Simulation summary

(101) Cu₂PSe₄ surface (I4̄2m, #121), 4.8 Å thick layer by r²SCAN → mean nearest-neighbour distance 2.248 angstrom, distance between the top and bottom atomic planes of the slab 3.488 angstrom, smallest interatomic separation 2.184 angstrom
Ac2MnNiO6 (C2/m), Zn substituting for Mn, 1 in 4 by DD-RSH-CAM → calculated largest eigenvalue gap in the neighborhood of the Fermi level 0.967 eV, calculated E_gap (HOMO-LUMO) 0.257 eV, net spin magnetization integrated over the cell 15 μB, maximum local spin moment 3.126 μB
KRb₅Br₆ (Cm, #8) by evGW@r2SCAN → calculated band-gap energy 7.4 eV
Nb₂V₃Rh (P6₃/mmc, #194) by rev-vdW-DF2 → density of electronic states g(E) within roughly 0.4 eV on either side of the Fermi level 1.108 states/eV per atom
LaAg₂Zn (R3̄m, #166), neutral antisite Zn on the La sublattice, 32-atom host supercell, chemical potentials taken from the elemental phases by HSE06 (remark: doubtful: it includes the strain energy of another functional's geometry) → formation energy 1.7 eV
ordered Mg₂IrGe₀.₅Si₀.₅ (P6̄m2, #187) by r²SCAN → density of electronic states g(E) within roughly 0.2 eV on either side of the Fermi level 0.238 states/eV per atom
Ti₂InS (R3m, #160) by r²SCAN (remark: doubtful: it includes the strain energy of another functional's geometry) → formation energy -0.9 eV atom⁻¹
(010) VW₂Si₆ surface (Immm, #71), 15.6 Å thick layer by PBEsol → density of electronic states g(E) within roughly 0.2 eV on either side of the Fermi level 0.547 states/eV per atom
tavorite LiFeSO₄F (P1̄, #2), Nb on the S site, 1 of 4 replaced by r²SCAN → calculated largest eigenvalue gap in the neighborhood of the Fermi level 1.890 eV, calculated E_gap (HOMO-LUMO) 0.000 eV
Au₃GaSn (P2₁/m, #11) by HSE12s+SOC → density of electronic states g(E) within roughly 0.2 eV on either side of the Fermi level 0.306 states/eV per atom
VCoGe (Pnma, #62) by MACE-MPA-0 (machine-learned potential) → volume per atom 13 Å³/atom
Ba₂GaAl₄Si₃ (P4̄m2, #115) by r²SCAN → density of electronic states g(E) within roughly 0.4 eV on either side of the Fermi level 0.334 states/eV per atom
La₄Y₄Bi₃Sb (I4mm, #107) by PBEsol → density of electronic states g(E) within roughly 0.4 eV on either side of the Fermi level 1.116 states/eV per atom, Voigt–Reuss–Hill shear modulus 30.20 GPa, VRH Young's modulus 77.12 GPa, maximum phonon frequency at Γ (simulation cell) 174.5 cm-1, ΔE_mix vs. P4/nmm LaYBi and P4/nmm LaYSb 1.169 meV per atom, Poisson's ratio (Hill) 0.277
Rb4Fe2S5 (P-1) by PBEsol (remark: not the ground state) → density of electronic states g(E) within roughly 0.4 eV on either side of the Fermi level 0.461 states/eV per atom, spin polarization P close to the Fermi level 19.77 %, maximum local spin moment 2.851 μB
RuCoAg₂ (P3̄m1, #164), Mg on the Ag site (next to 9 Ag and 3 Ru), 25% Mg doping by rSCAN → density of electronic states g(E) within roughly 0.4 eV on either side of the Fermi level 0.691 states/eV per atom, spin polarization P close to the Fermi level -38.88 %, net spin magnetization integrated over the cell 6.229 μB, maximum local spin moment 1.980 μB
(101̄0) Mg₃RuRh₂Sn₃ surface (P6̄2m, #189), 6.5 Å thick layer by HSE06 → density of electronic states g(E) within roughly 0.2 eV on either side of the Fermi level 0.463 states/eV per atom